SrAg4 (I4/mmm), neutral Ag vacancy (8-fold site), 25-atom cell, Ag-rich by optB86b-vdW (remark: doubtful: it includes the strain energy of another functional's geometry) → energy of formation 0.33 eV
ordered LaPt₂Ge₀.₅Si₁.₅ (P4̄m2), neutral silicon vacancy defect (5-fold site), relative to the pure elements, supercell of 30 atoms by HSE06 hybrid DFT (remark: doubtful: it includes the strain energy of another functional's geometry) → energy of formation 2.57 eV
Al₃Ru₄Mo (P4/mmm), neutral aluminum antisite on the ruthenium site, relative to the pure elements, supercell of 32 atoms by optB88-vdW (remark: doubtful: it includes the strain energy of another functional's geometry) → energy of formation 0.92 eV
Ni₂Ta₃ (I4/mmm), neutral tantalum antisite on the nickel site, 25-atom supercell, Ta-rich conditions by PET-OMat-S (machine-learned potential) → energy of formation 0.76 eV
PtRuO₄ (P2₁/c), neutral nitrogen interstitial, relative to the pure elements, supercell of 24 atoms by HSE06 hybrid DFT (remark: doubtful: it includes the strain energy of another functional's geometry) → energy of formation 3.83 eV
CuIrCa₂N (P4/mmm), neutral copper self-interstitial, relative to the pure elements, supercell of 30 atoms by BEEF-vdW (remark: doubtful: it includes the strain energy of another functional's geometry) → energy of formation 1.45 eV
YMg₂Sr (P4/mmm), neutral yttrium antisite on the strontium site, relative to the pure elements, supercell of 32 atoms by DFT (PBEsol) → energy of formation 0.14 eV
ordered MoS₀.₅Se₀.₅Te, neutral tellurium vacancy defect (site 2 of 2) in a sheet, relative to the pure elements, supercell of 36 atoms by HSE06 hybrid DFT → energy of formation 2.34 eV
Ni₂MgCa₂ (P4/mbm), neutral magnesium vacancy defect, relative to the pure elements, supercell of 30 atoms by SCAN+rVV10 (remark: doubtful: it includes the strain energy of another functional's geometry) → energy of formation 1.30 eV
Ga₃Ca₅ (Fmmm), neutral calcium antisite on the gallium site (site 2 of 3), 32-atom supercell, Ga-rich conditions by r²SCAN+SOC (remark: doubtful: it includes the strain energy of another functional's geometry) → energy of formation 3.01 eV
Ti₃MgC (Pm3̄m), neutral magnesium antisite on the titanium site, relative to the pure elements, supercell of 40 atoms by BLYP (remark: doubtful: it includes the strain energy of another functional's geometry) → energy of formation 1.16 eV
ordered Ga₀.₄Al₀.₆ (R3̄m), neutral aluminum self-interstitial, 65-atom supercell, Al-rich conditions by mBEEF (remark: doubtful: it includes the strain energy of another functional's geometry) → energy of formation 1.30 eV